crystal	case	theory	remark	result
isolated system of one neutral germanium atom and one neutral xenon atom	lowest electronic state found, relative to the separate atoms	scalar-relativistic r2SCAN	not checked against measurements	interaction energy (1.3 Å apart) 62.51 eV; interaction energy (1.4 Å apart) 43.43 eV; interaction energy (1.5 Å apart) 30.19 eV; interaction energy (1.6 Å apart) 20.94 eV; interaction energy (1.8 Å apart) 9.925 eV; interaction energy (2 Å apart) 4.544 eV
isolated system of one neutral carbon atom and one neutral selenium atom	lowest electronic state found, relative to the separate atoms	scalar-relativistic MP2	not checked against measurements	interaction energy (0.9 Å apart) 55.91 eV; interaction energy (1 Å apart) 31.08 eV; interaction energy (1.1 Å apart) 15.19 eV; interaction energy (1.2 Å apart) 5.331 eV; interaction energy (1.3 Å apart) -0.561 eV; interaction energy (1.4 Å apart) -3.904 eV
Ti + Ti system (two neutral atoms in free space)	lowest electronic state found, relative to the separate atoms	scalar-relativistic Hartree-Fock	not checked against measurements	interaction energy (0.5 Å apart) 948.2 eV; interaction energy (0.6 Å apart) 544.8 eV; interaction energy (0.7 Å apart) 300.6 eV; interaction energy (0.8 Å apart) 177.3 eV; interaction energy (0.9 Å apart) 114.0 eV; interaction energy (1 Å apart) 72.68 eV
Cu + Cu system (two neutral atoms in free space)	lowest electronic state found, relative to the separate atoms	scalar-relativistic Hartree-Fock	not checked against measurements	interaction energy (1.2 Å apart) 35.05 eV; interaction energy (1.3 Å apart) 22.46 eV; interaction energy (1.4 Å apart) 14.16 eV; interaction energy (1.5 Å apart) 8.856 eV; interaction energy (1.6 Å apart) 5.501 eV; interaction energy (1.8 Å apart) 1.991 eV
isolated system of one neutral sodium atom and one neutral argon atom	lowest electronic state found, relative to the separate atoms	scalar-relativistic CCSD(T)	not checked against measurements	interaction energy (0.125 Å apart) 10075.4 eV; interaction energy (0.15 Å apart) 7402.3 eV; interaction energy (0.2 Å apart) 4321.4 eV; interaction energy (0.25 Å apart) 2715.1 eV; interaction energy (0.3 Å apart) 1820.6 eV; interaction energy (0.35 Å apart) 1293.2 eV
isolated system of one neutral sodium atom and one neutral selenium atom	lowest electronic state found, relative to the separate atoms	scalar-relativistic r2SCAN	not checked against measurements	interaction energy (0.5 Å apart) 763.1 eV; interaction energy (0.6 Å apart) 448.1 eV; interaction energy (0.7 Å apart) 264.6 eV; interaction energy (0.8 Å apart) 156.5 eV; interaction energy (0.9 Å apart) 95.28 eV; interaction energy (1 Å apart) 60.18 eV
isolated system of one neutral potassium atom and one neutral lutetium atom	lowest electronic state found, relative to the separate atoms	scalar-relativistic MP2	not checked against measurements	interaction energy (0.45 Å apart) 2508.7 eV; interaction energy (0.5 Å apart) 1786.1 eV; interaction energy (0.6 Å apart) 971.8 eV; interaction energy (0.7 Å apart) 571.3 eV; interaction energy (0.8 Å apart) 346.9 eV; interaction energy (0.9 Å apart) 214.6 eV
isolated system of one neutral manganese atom and one neutral lanthanum atom	lowest electronic state found, relative to the separate atoms	scalar-relativistic ωB97M-V	not checked against measurements	interaction energy (0.7 Å apart) 649.0 eV; interaction energy (0.8 Å apart) 389.3 eV; interaction energy (0.9 Å apart) 231.4 eV; interaction energy (1 Å apart) 138.4 eV; interaction energy (1.1 Å apart) 83.83 eV; interaction energy (1.2 Å apart) 50.98 eV
an isolated pair of neutral K and Ti atoms	lowest electronic state found, relative to the separate atoms	scalar-relativistic CCSD(T)	not checked against measurements	interaction energy (1.3 Å apart) 28.18 eV; interaction energy (1.4 Å apart) 19.61 eV; interaction energy (1.5 Å apart) 13.64 eV; interaction energy (1.6 Å apart) 9.478 eV; interaction energy (1.8 Å apart) 4.665 eV
isolated system of one neutral fluorine atom and one neutral argon atom	lowest electronic state found, relative to the separate atoms	scalar-relativistic MP2	not checked against measurements	interaction energy (2.4 Å apart) 0.105 eV
isolated system of one neutral rhodium atom and one neutral silver atom	lowest electronic state found, relative to the separate atoms	scalar-relativistic MP2	not checked against measurements	interaction energy (1.6 Å apart) 13.60 eV; interaction energy (1.8 Å apart) 4.919 eV; interaction energy (2 Å apart) 0.637 eV; interaction energy (2.2 Å apart) -1.148 eV; interaction energy (2.4 Å apart) -1.704 eV
isolated system of one neutral sulfur atom and one neutral zirconium atom	lowest electronic state found, relative to the separate atoms	scalar-relativistic ωB97M-V	not checked against measurements	interaction energy (0.5 Å apart) 1212.8 eV; interaction energy (0.6 Å apart) 691.3 eV; interaction energy (0.7 Å apart) 428.8 eV; interaction energy (0.8 Å apart) 277.9 eV; interaction energy (0.9 Å apart) 180.9 eV; interaction energy (1 Å apart) 116.9 eV
isolated system of one neutral silicon atom and one neutral chromium atom	lowest electronic state found, relative to the separate atoms	scalar-relativistic MP2	not checked against measurements	interaction energy (1.8 Å apart) 1.051 eV; interaction energy (2 Å apart) -0.266 eV
isolated system of one neutral sulfur atom and one neutral thallium atom	lowest electronic state found, relative to the separate atoms	scalar-relativistic LDA	not checked against measurements	interaction energy (0.3 Å apart) 7603.4 eV; interaction energy (0.35 Å apart) 5128.5 eV; interaction energy (0.4 Å apart) 3569.5 eV; interaction energy (0.45 Å apart) 2538.8 eV; interaction energy (0.5 Å apart) 1846.9 eV; interaction energy (0.6 Å apart) 1043.3 eV
isolated system of one neutral aluminum atom and one neutral tin atom	lowest electronic state found, relative to the separate atoms	scalar-relativistic Hartree-Fock	not checked against measurements	interaction energy (1.2 Å apart) 48.73 eV; interaction energy (1.3 Å apart) 33.62 eV; interaction energy (1.4 Å apart) 23.55 eV; interaction energy (1.5 Å apart) 16.58 eV; interaction energy (1.6 Å apart) 11.60 eV; interaction energy (1.8 Å apart) 5.379 eV
an isolated pair of neutral Ar and Ba atoms	lowest electronic state found, relative to the separate atoms	scalar-relativistic ωB97M-V	not checked against measurements	interaction energy (0.6 Å apart) 999.2 eV; interaction energy (0.7 Å apart) 608.2 eV; interaction energy (0.8 Å apart) 397.3 eV; interaction energy (0.9 Å apart) 271.0 eV; interaction energy (1 Å apart) 189.7 eV; interaction energy (1.1 Å apart) 133.4 eV